At the DFT-PBEsol level, the (010) surface of CoPt2Cu4 (Immm) (9.0 Å film) shows a density of states N(E) averaged over approximately EF ± 0.2 eV of 0.922 states/eV per atom, a spin polarisation of the electronic states near the Fermi level of -57.10 % and a largest local spin magnetic moment μ_spin of 1.990 Bohr magnetons.

According to DFT-r2SCAN, Rh5Cu(110) (P4/mmm, #123) (3.8 Å thick) has a density of states N(E) averaged over approximately EF ± 0.2 eV of 2.121 states/eV per atom.

According to DFT-HSE06, PtNi8(100) (I4/mmm, #139) (15.0 Å thick) (remark: doubtful: the cells may be in different spin or electronic states, so their differences needn't come from the stated change) has a density of states N(E) averaged over approximately EF ± 0.2 eV of 0.207 states/eV per atom, a spin polarisation of the electronic states near the Fermi level of -3.10 % and a largest local spin magnetic moment μ_spin of 1.191 Bohr magnetons.

At the DFT-HSE06 level, the (100) surface of Hf4AlP (I422) (16.3 Å film) shows a density of states N(E) averaged over approximately EF ± 0.2 eV of 0.325 states/eV per atom.

According to BEEF-vdW, TiAuZn2(110) (F-43m, #216) (4.4 Å thick) has a density of states N(E) averaged over approximately EF ± 0.2 eV of 0.976 states/eV per atom.

According to r2SCAN-L, VIr3In2 (P4/mmm, #123) has a density of states N(E) averaged over approximately EF ± 0.2 eV of 0.722 states/eV per atom.

According to DFT-HSE06, Ba2Au6Ge3(10-10) (P-62m, #189) (6.8 Å thick) has a density of states N(E) averaged over approximately EF ± 0.2 eV of 0.634 states/eV per atom.

At the DFT-PBEsol level, CoNbGe2(100) (P4/nmm, #129) (3.7 Å thick) shows a density of states N(E) averaged over approximately EF ± 0.2 eV of 0.837 states/eV per atom.